Calculated properties

[r²SCAN+rVV10] LiNbO2F2 (P21/c): theoretical density = 4.25 g/cc, energy above the lowest-energy combination of other phases = -6 meV per atom, cohesive energy Ec = 5.79 eV per atom
[r²SCAN+rVV10] CsSc5Al2Hf2N10 (P-3m1): theoretical density = 6.12 g/cc, energy above the lowest-energy combination of other phases = 81 meV per atom, cohesive energy Ec = 6.40 eV per atom
[r2SCAN] Tl2LaHoO6 (Pc): theoretical density = 9.14 g/cc, energy above the lowest-energy combination of other phases = 64 meV per atom
[r²SCAN+rVV10] InAlS3 (P31c): theoretical density = 3.49 g/cc, energy above the lowest-energy combination of other phases = 41 meV per atom, cohesive energy Ec = 4.10 eV per atom
[r²SCANh] TlBi7Ga16O36 (Pm): theoretical density = 7.19 g/cc
[r²SCAN+rVV10] Ti2Nb4Cd4Al2C3 (P-3m1): theoretical density = 7.09 g/cc, energy above the lowest-energy combination of other phases = 27 meV per atom, cohesive energy Ec = 5.36 eV per atom, electronic density of states at the Fermi level N(EF) = 0.41 per eV per atom
[r²SCAN+rVV10] Ta7TlTe2 (P4/mmm): theoretical density = 13.47 g/cc, cohesive energy Ec = 6.70 eV per atom, electronic density of states at the Fermi level N(EF) = 0.742 per eV per atom
[r2SCAN] Pd15ZnBi4 (P4/mmm): theoretical density = 12.42 g/cc, energy above the lowest-energy combination of other phases = 10 meV per atom, cohesive energy Ec = 3.86 eV per atom, electronic density of states at the Fermi level N(EF) = 0.44 per eV per atom
[HSEsol] LiLaAg15Ga8Al7Se32 (P1): theoretical density = 5.35 g/cc, energy above the lowest-energy combination of other phases = 27 meV per atom
[r2SCAN] CdGa2SiAs4 (I-42m): theoretical density = 5.15 g/cc, energy above the lowest-energy combination of other phases = 11 meV per atom, cohesive energy Ec = 3.18 eV per atom
[r²SCAN+U+rVV10] monoclinic MnC2O4·2H2O: theoretical density = 2.45 g/cc, energy above the lowest-energy combination of other phases = 49 meV per atom
[r2SCAN] LaCoSi3 (C2/m): theoretical density = 5.57 g/cc, energy above the lowest-energy combination of other phases = 39 meV per atom, cohesive energy Ec = 5.11 eV per atom, electronic density of states at the Fermi level N(EF) = 0.31 per eV per atom
[r2SCAN] Ni6BP2 (P-6): theoretical density = 7.75 g/cc, energy above the lowest-energy combination of other phases = 45 meV per atom, cohesive energy Ec = 4.95 eV per atom, electronic density of states at the Fermi level N(EF) = 0.23 per eV per atom
[r²SCAN+rVV10] Ga5Al3F22 (P1): theoretical density = 4.05 g/cc, energy above the lowest-energy combination of other phases = 35 meV per atom, cohesive energy Ec = 4.76 eV per atom
[r2SCAN] ScZr2TaPbC3 (P63mc): theoretical density = 8.96 g/cc, cohesive energy Ec = 6.98 eV per atom, electronic density of states at the Fermi level N(EF) = 0.295 per eV per atom
[r²SCAN+rVV10] Cu4Te3S (I-42m): theoretical density = 6.21 g/cc, energy above the lowest-energy combination of other phases = 24 meV per atom, cohesive energy Ec = 3.49 eV per atom, electronic density of states at the Fermi level N(EF) = 0.68 per eV per atom
[r²SCAN+rVV10] CuPN2 (I-42d): theoretical density = 5.35 g/cc, energy above the lowest-energy combination of other phases = -14 meV per atom, cohesive energy Ec = 4.64 eV per atom
[r²SCAN+U] Tl2WO6 (P321): theoretical density = 9.53 g/cc
[r²SCAN+rVV10] Tl2CdTe4 (I-4): theoretical density = 6.81 g/cc, energy above the lowest-energy combination of other phases = 81 meV per atom, cohesive energy Ec = 2.52 eV per atom
[r2SCAN] TiRuOsAl (F-43m): theoretical density = 10.87 g/cc, cohesive energy Ec = 6.42 eV per atom, electronic density of states at the Fermi level N(EF) = 0.786 per eV per atom
[r2SCAN] Sc7O6N3 (P-31m): theoretical density = 3.84 g/cc, energy above the lowest-energy combination of other phases = 114 meV per atom, cohesive energy Ec = 6.84 eV per atom
[r2SCAN] TaIrGe (Pnma): theoretical density = 15.98 g/cc, cohesive energy Ec = 6.82 eV per atom, electronic density of states at the Fermi level N(EF) = 0.18 per eV per atom
[r2SCAN] Pb6Zr15N10 (P-3m1): theoretical density = 8.87 g/cc, energy above the lowest-energy combination of other phases = 46 meV per atom, cohesive energy Ec = 6.17 eV per atom, electronic density of states at the Fermi level N(EF) = 0.37 per eV per atom
[r2SCAN] orthorhombic MoO3: theoretical density = 4.60 g/cc, energy above the lowest-energy combination of other phases = 28 meV per atom, cohesive energy Ec = 5.58 eV per atom [experiment: density 4.7 g/cm³ (298 K), cohesive energy 5.5367 eV per atom (rhombic, 0 K)]
[r²SCAN+rVV10] AgAl5S8 (P-42m): theoretical density = 2.78 g/cc, energy above the lowest-energy combination of other phases = 29 meV per atom, cohesive energy Ec = 4.45 eV per atom [experiment: Ag0.5Al2.5S4 (alloy, spinel, Fd-3m): density 3.26 g/cm³ (X-ray density)]
[r²SCAN+rVV10] Cu2GaBTe4 (I-42m): theoretical density = 6.19 g/cc, energy above the lowest-energy combination of other phases = 107 meV per atom, cohesive energy Ec = 3.52 eV per atom
[r²SCAN+rVV10] CaDy2Se4 (P2/m): theoretical density = 5.80 g/cc, energy above the lowest-energy combination of other phases = 15 meV per atom
[r2SCAN] ScHf5N8 (C2/m): theoretical density = 9.48 g/cc, cohesive energy Ec = 7.05 eV per atom, electronic density of states at the Fermi level N(EF) = 0.322 per eV per atom
[r²SCAN+rVV10] AgAlP2S6 (P21): theoretical density = 3.18 g/cc, energy above the lowest-energy combination of other phases = -13 meV per atom, cohesive energy Ec = 3.78 eV per atom
[r²SCAN+rVV10] CdZnSn2N4 (Pmn21): theoretical density = 6.82 g/cc, energy above the lowest-energy combination of other phases = 51 meV per atom, cohesive energy Ec = 3.68 eV per atom
[r2SCAN] NaZnAl13Te20 (P1): theoretical density = 4.35 g/cc, energy above the lowest-energy combination of other phases = 8 meV per atom, cohesive energy Ec = 3.29 eV per atom
[r²SCAN+rVV10] V7S15 (P-1): theoretical density = 3.41 g/cc, energy above the lowest-energy combination of other phases = 41 meV per atom, cohesive energy Ec = 4.64 eV per atom, electronic density of states at the Fermi level N(EF) = 0.19 per eV per atom